First-principles data

We ran r2SCAN on cubic CuGaHf₂ (110) (space group No. 225) (9.2-Å-thick slab) and found that its work function is 4.25 eV.
We ran PBEsol on the (100) surface of YNi2Al2 (space group I4/mmm) (4.0 Å film) and found that its work function is 3.91 eV.
When tetragonal CaPt₂ScTi (100) (space group No. 119) (10.9-Å-thick slab) is calculated with rev-vdW-DF2, the work function is 3.45 eV.
When tetragonal BaFeP (101) (space group No. 129) (10.6-Å-thick slab) is calculated with r2SCAN (remark: doubtful: the cell isn't fully relaxed), the work function is 3.22 eV.
When hexagonal MgRh₂ (101̄0) (space group No. 194) (8.8-Å-thick slab) is calculated with HSE12, the work function is 4.14 eV.
We ran WC on cubic AgGaInLa (110) (space group No. 216) (10.0-Å-thick slab) and found that its work function is 3.30 eV.
We ran HSE06 on trigonal Ca₃Mg₄Y₂ (101̄1) (space group No. 164) (12.9-Å-thick slab) and found that its work function is 3.04 eV.
We ran r2SCAN on rhombohedral Ag₅Al₂ (101̄1) (space group No. 166) (5.0-Å-thick slab) (remark: doubtful: the cells may differ in a second way, such as a distortion that only some of them made, so their differences needn't come from the stated change) and found that its work function is 4.26 eV.
We ran r2SCAN on tetragonal CoRu₃Si₅W (110) (space group No. 99) (8.2-Å-thick slab) (remark: doubtful: the k-mesh, or the interpolation on it, may be too coarse) and found that its work function is 4.82 eV.
When the (10-10) surface of La3FeAl3Si2 (space group P-62m) (12.2 Å film) is calculated with LDA, the work function is 3.12 eV.
When tetragonal C₄NbTa₂Ti (110) (space group No. 123) (11.0-Å-thick slab) is calculated with r2SCAN+SOC, the work function is 3.61 eV.
We ran PBEsol on hexagonal AuCuZr (112̄0) (space group No. 187) (8.9-Å-thick slab) and found that its work function is 4.44 eV.
We ran HLE17 on a (110) film of V5Cr3 (about 8 Å thick) and found that its work function is 4.87 eV.
We ran r2SCAN+SOC on tetragonal Cu₄ScZr₃ (110) (space group No. 123) (11.3-Å-thick slab) and found that its work function is 3.68 eV.
We ran HSE06 on hexagonal NiSn₅Y₃ (101̄0) (space group No. 189) (19.9-Å-thick slab) and found that its work function is 3.32 eV.
We ran v2-sregTM on tetragonal CoPt₂Zr (100) (space group No. 139) (7.8-Å-thick slab) and found that its work function is 4.42 eV.